Compound, Symmetry, Method, Result
Au6GeBi2, "P-3m1, trigonal", r2SCAN, "plasma energy ħω_p 5.35 eV; v_F,rms 8.34 ×10⁵ m/s; ρ·λ 14.9 ×10⁻¹⁶ Ω m²; plasma frequency along the direction where it is lowest 5.27 eV; ħω_p (max) 5.49 eV; figure of merit ρλ along the optimal transport axis 14.9 ×10⁻¹⁶ Ω m²"
Y2Ti3Ge4, P21/c, r2SCAN, magnetization M 0.26 μB/atom